Simulation summary

We ran PBE0-D3(BJ) on r2SCAN+rVV10 geometries on one H2O molecule in amorphous Si44O66 cell representing SiOₓ at x = 1.5 (remark: not checked against measurements; the glass is a bond-switching model) and found that its median over 5 cells of the minimum solution energy (relative to the free gas, negative if bound) is -0.57 eV. When tetrakis(tert-butoxo)hafnium adsorbed on a full inhibitor layer of bis(dimethylamino)dimethylsilane (bound by SiMe2(NMe2)2 + H* → SiC4H12N* + C2H7N; 1.7 per nm²), less one molecule per cell, on amorphous HfO2 with 6.7 OH per nm² (1.19 nm² cell) is calculated with r2SCAN+rVV10 (remark: not checked against measurements; crowded by its periodic images; one patch of a glass that a learned potential made), the adsorption energy of the intact molecule, negative when bound is -1.43 eV. We ran PBEsol with a finer k-mesh on r2SCAN+rVV10 geometries on a zero-bias MIM junction of FE Hf0.5Zr0.5O2(001) (Pca2_1) with W(110) on both sides (8 cation planes thick, ordered alloy, bcc W strained to fit the film, abrupt single-domain model, polarization counted from cubic fluorite, with 1/6 O added for each outermost cation at its top interface) (remark: not checked against measurements) and found that its energy per unit area for upward polarization relative to downward is -0.07 J/m2. We ran PBE0-D3(BJ)/SMD//B3LYP-D4 on the reaction Si(SiH3)F2-SiH3 + F⁻ (Si-Si cleavage, aqueous, Si cluster model) (3 further explicit waters, etchant at 1 mol/L, an alternative to the lowest path found, associative path) (remark: this method missed its lab check; rough, as a constrained structure stands in for a saddle) and found that its largest free energy barrier at 25 °C measured from the reactants or any preceding minimum is 64.5 kJ/mol. When an O atom (bonded to 1 In and 2 Zn; 3.99 Å from the defect) at interstitial H (charge +1; as a hydroxyl; nearest metals Ga at 2.4 Å, Zn at 2.7 Å, Zn at 2.9 Å, Zn at 2.9 Å and Ga at 3.1 Å) in low-density amorphous structure of InGaZnO4 at 5.24 grams per cubic centimetre is calculated with r2SCAN (remark: such values missed their lab check; a learned potential made the glass; the sign means little, as η is near 1), the C_Q (e²qQ/h) of ¹⁷O is 5.05 MHz and the η (EFG) is 0.90. We ran transition-state theory on r2SCAN+rVV10 on tetrakis(dimethylamido)hafnium adsorbed on a full inhibitor layer of ethanol (bound by EtOH + OH* → C2H5O* + H2O; 4.5 per nm²) on hydroxylated monoclinic ZrO2(-111) facet bearing 4.5 bridging OH groups per square nanometer (1.33 nm² cell) (remark: not checked against measurements; with estimated vibrations) and found that its log10 of the rate coefficient for molecular desorption in s⁻¹ at 150 °C is 12.6. We ran HSE06 (partly with r2SCAN force constants) + T-matrix and Boltzmann transport on a Cl substitutional on O in bixbyite In2O3 (Ia-3, #206) (charge +1, no free-carrier scattering) (remark: the same calculation in r2SCAN missed its lab check on dopants that give free carriers; the defect's scattering is probably a little low) and found that its phonon thermal conductivity at room temperature and a defect density of 1 × 10¹⁷ cm⁻³ is 12.8 W/m·K, its κph (T = 300 K, n_def = 1 × 10¹⁸ cm⁻³) is 12.7 W/m·K, its κL at room temperature with 1 × 10¹⁹ defects/cm³ is 12.6 W/m·K, its lattice thermal conductivity κL (300 K, 1e20 defects/cm³) is 11.6 W/m·K and its phonon thermal conductivity at room temperature and a defect density of 1 × 10²¹ cm⁻³ is 8.09 W/m·K. We ran r2SCAN on a N vacancy defect in AlN (net spin 0 μB at charge +3 and 1 μB at charge +2) (remark: such values missed their lab check) and found that its Franck–Condon relaxation energy in charge state +3 after a vertical transition from charge state +2 is 1.01 eV, its Huang–Rhys factor in charge state +3, starting from the geometry of charge state +2 is 25, its ħΩ (charge +3, +3/+2 configuration coordinate) is 35 meV, its Franck–Condon relaxation energy in charge state +2 after a vertical transition from charge state +3 is 1.19 eV, its Huang–Rhys factor in charge state +2, starting from the geometry of charge state +3 is 27 and its ħΩ (charge +2, +3/+2 configuration coordinate) is 38 meV.